DFT (PBEsol) run on YSc (P-6m2), uniaxial strain ε = -0.75% along [0001] finished: mean transverse strain ε_trans = 0.154 %
DFT (PBE) run on O3-NaRuO2, uniaxial strain ε = -4.5% along [0001] finished: mean transverse strain ε_trans = 1.787 %
DFT (r2SCAN) run on Cd3HgS4 (P3m1), uniaxial strain ε = -2% along [11-20] finished: mean transverse strain ε_trans = 0.722 %
DFT (r2SCAN) run on Hf3TiO8 (I-42m), uniaxial strain ε = -2.4% along [110] finished: mean transverse strain ε_trans = 1.197 %
DFT (PBEsol) run on tetrataenite (FeNi), uniaxial strain ε = -2% along [110] finished: mean transverse strain ε_trans = 0.789 %
DFT (PBE) run on PtAgCu2 (R-3m), uniaxial strain ε = -0.8% along [0001] finished: mean transverse strain ε_trans = 0.215 %
DFT (PBEsol) run on 27R-silicon carbide, uniaxial strain ε = -1.6% along [1-100] finished: mean transverse strain ε_trans = 0.252 %
r²SCAN+D3(BJ) run on W3MoS2Te6 (Pm), uniaxial strain ε = -1.2% along [100] finished: mean transverse strain ε_trans = 0.404 %
DFT (PBEsol) run on Sn3S2Se (P-3m1), uniaxial strain ε = -0.5% along [11-20] finished: mean transverse strain ε_trans = 0.167 %
DFT (PBEsol) run on hexagonal La2O3 (P-3m1), +1% uniaxial strain along [11-20] finished: mean transverse strain ε_trans = -0.413 %
DFT (PBEsol) run on GaAlSb2 (R3m), uniaxial strain ε = -2.25% along [0001] finished: mean transverse strain ε_trans = 0.509 %
DFT (PBE) run on Ga4Al2P3Sb3 (P-4m2), uniaxial strain ε = -2.4% along [110] finished: mean transverse strain ε_trans = 0.762 %
DFT (PBEsol) run on InGa4P4Sb (R3m), uniaxial strain ε = +1% along [0001] finished: mean transverse strain ε_trans = -0.198 %
DFT (PBEsol) run on Mg4CdZnO6 (P-3m1), uniaxial strain ε = -2% along [11-20] finished: mean transverse strain ε_trans = 0.501 %
DFT (PBEsol) run on SnSiGe2 (R3m), uniaxial strain ε = +1.2% along [0001] finished: mean transverse strain ε_trans = -0.237 %
PBE+D3(BJ) run on HfZrS4 (P-3m1), uniaxial strain ε = -2.4% along [1-100] finished: mean transverse strain ε_trans = 0.423 %